First-principles data

inward transport of hydrogen atoms at the (111)-oriented copper surface (the most weakly bound atom of an adsorbed layer of 9.9 H atoms/nm² (5 per cell), with the others left on the surface, from its most stable site up to 2.15 Å deep to that 2.15 to 4.3 Å deep, no tunneling) was studied in BEEF-vdW + harmonic transition-state theory on rescaled rev-vdW-DF2 geometries and vibrations (remark: not checked against measurements), where its lg(k/s⁻¹) at 200 °C equals 9.1, its lg(k/s⁻¹) at 300 °C equals 9.8 and its lg(k/s⁻¹) at 400 °C equals 10.2.